Calculated properties

half-Heusler YNiBi (#216), (001)-plane biaxial strain: +1% by r2SCAN (remark: without LO-TO splitting) -> highest zone-center phonon frequency 178 cm-1
Mn3S2Te (#186) by GAM -> largest spin moment on one atom 4.519 μB
CsAgS3 (#15), (001)-plane biaxial strain: -1% by HSE06 -> longest distance from Ag to its first shell of neighbours 2.369 Å, strain normal to the (001) plane 0.615 %
Yb2FeH6 (Fm-3m) by HSE06 -> density 8.407 g/cm³, mean distance to the nearest neighbour 1.787 Å, lattice constant a 6.857 Å, mean distance from the Yb site to its 12 nearest neighbours 2.427 Å
ZrCrIr6 (#123) by MS0 -> net magnetic moment 0.2 μB/atom
NbWIrCu (#25) by PBEsol -> theoretical band gap 0.0 eV
V2N (#136) by r²SCAN-L -> formation energy -1.0 eV/atom; vs experiment: V2N (P-31m): formation enthalpy = -264.5 kJ/mol (298 K)
NiMoSb2 (P63/mmc) by MACE-MPA-0 (machine-learned potential) (remark: without LO-TO splitting) -> highest zone-center phonon frequency 214 cm-1